First-principles data

Crystal & Symmetry & Functional & Result \\
\hline
La₂InN₃ & C2/c, monoclinic & r²SCANh & electronic permittivity 7.28; lowest optical vibration at Γ 48 cm⁻¹; highest vibration at Γ, with the longitudinal shift 740 cm⁻¹ \\
MoSeS & P3̄m1, trigonal & Boltzmann equation in r²SCAN+rVV10 & share of the lattice thermal conductivity that is tunnelling between modes at 300 K by the Boltzmann equation in r2SCAN 0.00 %; ratio of the best direction's lattice thermal conductivity to the worst's at 300 K by the Boltzmann equation in r2SCAN 38.64; lattice thermal conductivity in its worst direction at 300 K by the Boltzmann equation in r2SCAN 1.69 W/(m K); mean width of the phonons, as a share of their frequency, at 300 K by the Boltzmann equation in r2SCAN 0.30 %; mean lattice thermal conductivity in r2SCAN with dispersion forces at 300 K 44.1 W/(m K) \\